First-principles data

When Ba4Cu2InVO10 in Fmm2 is calculated with r²SCAN, the maximum altermagnetic spin splitting is 0.14 eV, the average AM spin splitting is 0.022 eV and the E(lowest non-altermagnetic order) − E(lowest altermagnetic order) is 14.1 meV per magnetic atom.
We ran r²SCAN+rVV10 on CuHgInI6 in Cc and found that its formation energy is -0.4 eV/atom.